DFT results

luzonite-type Ga₀.₇₅Al₀.₂₅As, tantalum incorporated on the gallium sublattice, atomically ordered alloy
functional: r²SCAN with HSE06 band edges
remark: a charge may not be stable
highest stable charge state: 2 e